First-principles data

Task: estimate the HSE06 (relaxed in HSE06) + transition-state theory with r2SCAN prefactors result for H_i in a-In-W-Zn-O (In:W:Zn = 3:1:2) (realization no. 6 of the 155-atom cell) (remark: a learned potential made the glass; the activation energy is too high, to judge by measurements on In-Ga-Zn oxides).
Answer: log10 of the defect's diffusivity in cm²/s (at 100 °C, Fermi level at the conduction band minimum, with trapping at charge -1) -25.0, log10 of the defect's diffusivity in cm²/s (at 200 °C, Fermi level at the conduction band minimum, with trapping at charge -1) -19.7, log10 of the defect's diffusivity in cm²/s (at 300 °C, Fermi level at the conduction band minimum, with trapping at charge -1) -16.2 and log10 of the defect's diffusivity in cm²/s (at 400 °C, Fermi level at the conduction band minimum, with trapping at charge -1) -13.8